Simulation summary

1. Na3LiCu2S3 in P4/nmm: r2SCAN meta-GGA total magnetic moment per atom 0.00 μ_B/atom
2. LiLa2TaO6 in P2_1/c: DFT (PBE) total magnetic moment per atom 0.00 μ_B/atom
3. RbAuSe in Cmcm: r2SCAN+rVV10 total magnetic moment per atom 0.00 μ_B/atom
4. Y5Tl3 in P63/mcm: r2SCAN meta-GGA total magnetic moment per atom 0.00 μ_B/atom
5. NbMnP in P-62m: r2SCAN meta-GGA total magnetic moment per atom 0.27 μ_B/atom
6. Tl2Ag2ZrSe4 in C2/m: r2SCAN+rVV10 total magnetic moment per atom 0.00 μ_B/atom
7. Na2MgGeTe4 in I-42m: r2SCAN+rVV10 total magnetic moment per atom 0.00 μ_B/atom
8. ThTaN3 in Imma: r2SCAN meta-GGA total magnetic moment per atom 0.00 μ_B/atom